Formula  Space group  Functional  Remark  E_form [eV/atom]
CsKPbZn  Ama2, #40  LDA  doubtful: it includes the strain energy of another functional's geometry  -0.13
Ca2Pd2Zn  Immm, #71  PBEsol  -  -0.66